DFT results

Compound  Symmetry  Case  Functional  Remark  Result
aqueous conversion of [MoO2(C2HO4)2(H2O)] (distorted octahedral, singlet, ligand bound by 3 carboxyl O, protonated at carboxyl O ×2) to [MoO2(C2HO4)2(H2O)2] (octahedral, singlet, ligand bound by 2 carboxyl O, protonated at carboxyl O ×2)  -  balanced by liquid water; ligand, in any protonation state: oxalate  PBE0-D3(BJ)/SMD//B3LYP-D4 with no outer waters  not checked against measurements  standard Gibbs energy change at 25 °C 17.7 kJ/mol
near-interface V_Si in the HfO2/SiO2/Si(110) gate stack  -  6.5 Å into the Si from interface 4, the lower (110) face of Si against SiO2, at a site bonded to 4 Si  r2SCAN meta-GGA  one site in one model; one charge is only metastable; a nearby site is lower; a lower state of another sort isn't counted; the same calculation in HSE06 missed its lab check  transition level above valence band of Si (+2/+1) -0.31 eV; transition level above valence band of Si (+1/0) -0.06 eV
cubic tungsten mononitride  Pm-3m, no. 221  Be substituting for W  RPBE on r2SCAN geometries  not checked against measurements  solution energy (against bulk Be and bulk W) 1.82 eV
decomposition of surface-bound SiH(CH3)3 to surface-bound Si(CH3)3 and H on Mo(110) with 10.7 coadsorbed Si atoms per nm²  -  lateral cell area: 1.12 nm²  harmonic transition-state theory on RPBE//rev-vdW-DF2  may be too fast, as any rise to the separated fragments isn't counted  log10 of the reaction probability per collision from the gas (300 °C) -8.0
O vacancy with 2 N in place of 2 O beside it near the interface of amorphous HfO2 on amorphous In3GaZn2O8  -  0.1 Å from interface 1 on the amorphous HfO2 side  r2SCAN meta-GGA  one site in one model; the glass itself may hold the carrier; involves a charge at which two N have bonded as N2 or its anion; the defect moves or rebonds away from this site; the same calculation in HSE06 missed its lab check  transition level above valence band of amorphous In3GaZn2O8 (+5/+3) 0.34 eV
amorphous GaZnO_x (Ga/Zn = 1/2)  -  O atom (bonded to 1 Ga and 3 Zn at 1.87 to 2.08 Å), sample 5, generated by quenching, no defect introduced  HSE06 on r2SCAN geometries  such values missed their lab check; a learned potential made the glass  quadrupole coupling C_Q of ¹⁷O -3.77 MHz
H elimination from adsorbed SiH2Cl2 to adsorbed SiHCl2 on Si-terminated RhSi(011) (MnP-type, lattice axes b < a < c) carrying 8.8 Cl/nm²  -  lateral cell area: 1.58 nm²  r2SCAN+rVV10//rev-vdW-DF2  the same calculation in rev-vdW-DF2 missed its lab check on clean surfaces' barriers; the layer rearranges into a higher form than its reference, and a lower one may exist; an adsorbed state may be short-lived  reverse activation barrier from the separately adsorbed products 1.40 eV
displacement of 2 H2O from aqueous [Au(C2H8NO)(OH)(H2O)2]³⁺ by one C2H7NO to form [Au(C2H7NO)2(H2O)]³⁺  -  ligand, in any protonation state: ethanolamine  LC-ωPBE-D3(BJ)/SMD//B3LYP-D4 with no outer waters  the same calculation in ωB97M-V/SMD missed its lab check; the method's mean absolute error on like measurements is 10.4 log units; a structure keeps a stray imaginary mode  log10 of the binding constant at 25 °C 21.2